Computed values

1. Zr3Co2PdAl3 in P31m, neutral Al-on-Co antisite, 27-atom cell, from the pure elements: DFT-PBEsol E_form 0.32 eV
2. InAl2Sb3 in Pm, V_In⁰ (site 1 of 2), 24-atom cell, from the pure elements: DFT (r2SCAN) E_form 2.79 eV
3. PtNi3O6 in R3, Pt_Ni⁰ (site 1 of 3), 40-atom cell, from the pure elements: DFT-PBEsol E_form 1.56 eV
4. PtAgCu3 in I4mm, neutral Pt-on-Cu antisite (next to 9 Cu and 4 Pt), 25-atom cell, from the pure elements: hybrid DFT (HSE06) (remark: doubtful: it includes the strain energy of another functional's geometry) E_form 0.02 eV
5. VMo6 in R-3m, neutral Mo vacancy (next to 5 Mo and 3 V), 28-atom cell, Mo-rich: hybrid DFT (HSE06) (remark: doubtful: it includes the strain energy of another functional's geometry) E_form 4.31 eV
6. HgZn2Se2Te in P3m1, V_Zn⁰ (next to 1 Se and 3 Te), 24-atom cell, from the pure elements: r2SCAN+D3(BJ)+SOC (remark: doubtful: it includes the strain energy of another functional's geometry) E_form 2.49 eV
7. In2GaP2As in Cm, V_P⁰ (site 1 of 4), 36-atom cell, from the pure elements: DFT-PBEsol (remark: doubtful: it relaxed to a cell whose proportions differ from the given one's by over 8%) E_form 2.70 eV
8. Mg3Ga in Pmmn, neutral Ga vacancy, 32-atom cell, Ga-rich: DFT (r2SCAN) E_form 1.29 eV
9. Ba3CoTa2O9 in P-3m1, neutral O vacancy (next to 2 Ta), 30-atom cell, from the pure elements: DFT-PBEsol E_form 5.75 eV
10. Hf5AgSn3 in P6_3/mcm, V_Sn⁰, 36-atom cell, from the pure elements: DFT (r2SCAN) E_form 2.08 eV
11. Cu3SbTe4 in I-42m, neutral Cu-on-Sb antisite, 40-atom cell, from the pure elements: DFT (r2SCAN) E_form 0.24 eV
12. La2RuZn3 in R-3m, V_Zn⁰, 24-atom cell, from the pure elements: BEEF-vdW (remark: doubtful: it includes the strain energy of another functional's geometry) E_form 1.38 eV